Simulation summary

With PBEsol+DMFT at 600 K, paramagnetic, we obtain for Ba4Mn3N6 in Pbcn (double counting: following, kelvin: 600) a paramagnetic DMFT band gap of 0.0 eV, a largest long-lived local moment along one axis in paramagnetic DMFT of 3.8 Bohr magnetons and a largest single-axis instantaneous local moment from dynamical mean-field theory of 3.97 Bohr magnetons.
With PBEsol+DMFT at 600 K with a fixed double counting, paramagnetic, we obtain for tetragonal ScCrFeSi<sub>2</sub> in P4/nmm, no. 129 (double counting: fixed, kelvin: 600) a paramagnetic DMFT band gap of 0.0 eV, a correlation-induced mass enhancement calculated with DMFT of 2.1, a coefficient of the T-linear electronic heat capacity per formula unit in DMFT of 30.6 mJ/(mol K²), a local magnetic moment at long times in dynamical mean-field theory of 1.4 Bohr magnetons and a DMFT instantaneous local magnetic moment of 2.42 Bohr magnetons.
Experimentally, NiTa3S6 (P6322) has a band gap of 0 eV (metallic, no gap). With PBEsol+DMFT at 600 K with a fixed double counting, paramagnetic, we obtain for monoclinic NiTa<sub>3</sub>S<sub>6</sub> in Cm, no. 8 (double counting: fixed, kelvin: 600) a paramagnetic DMFT band gap of 0.0 eV, a correlation-induced mass enhancement calculated with DMFT of 1.9, a coefficient of the T-linear electronic heat capacity per formula unit in DMFT of 38.0 mJ/(mol K²), a largest long-lived local moment along one axis in paramagnetic DMFT of 0.7 Bohr magnetons and a largest single-axis instantaneous local moment from dynamical mean-field theory of 1.10 Bohr magnetons.
With PBEsol+DMFT at 600 K with a fixed double counting, paramagnetic, we obtain for LiCo7 in Im-3m (double counting: fixed, kelvin: 600) a paramagnetic DMFT band gap of 0.0 eV, a correlation-induced mass enhancement calculated with DMFT of 3.3, a coefficient of the T-linear electronic heat capacity per formula unit in DMFT of 250.1 mJ/(mol K²), a largest long-lived local moment along one axis in paramagnetic DMFT of 1.1 Bohr magnetons and a largest single-axis instantaneous local moment from dynamical mean-field theory of 1.68 Bohr magnetons.
Calculations on orthorhombic ScVNi<sub>2</sub>H<sub>6</sub> in Amm2, no. 38 with PBEsol+DMFT at 600 K with a fixed double counting, paramagnetic yield a paramagnetic DMFT band gap of 0.0 eV, a correlation-induced mass enhancement calculated with DMFT of 1.6, a coefficient of the T-linear electronic heat capacity per formula unit in DMFT of 12.7 mJ/(mol K²), a largest single-axis instantaneous local moment from dynamical mean-field theory of 2.03 Bohr magnetons and a largest long-lived local moment along one axis in paramagnetic DMFT of 0.7 Bohr magnetons.
With PBEsol+DMFT at 600 K, paramagnetic, we obtain for cubic iron mononitride (FeN) in F-43m, no. 216 (double counting: following, kelvin: 600) a paramagnetic DMFT band gap of 0.8 eV, a largest long-lived local moment along one axis in paramagnetic DMFT of 4.2 Bohr magnetons and a largest single-axis instantaneous local moment from dynamical mean-field theory of 4.23 Bohr magnetons.
Calculations on Ni2MnMg in Fm-3m (double counting: fixed, kelvin: 600) with PBEsol+DMFT at 600 K with a fixed double counting, paramagnetic yield a paramagnetic DMFT band gap of 0.0 eV, a largest long-lived local moment along one axis in paramagnetic DMFT of 3.5 Bohr magnetons and a largest single-axis instantaneous local moment from dynamical mean-field theory of 3.69 Bohr magnetons.
With PBEsol+DMFT at 600 K with a fixed double counting, paramagnetic, we obtain for antiperovskite tetramanganese nitride in Pm-3m, no. 221 (double counting: fixed, kelvin: 600) a paramagnetic DMFT band gap of 0.0 eV, a largest long-lived local moment along one axis in paramagnetic DMFT of 3.8 Bohr magnetons and a largest single-axis instantaneous local moment from dynamical mean-field theory of 3.94 Bohr magnetons.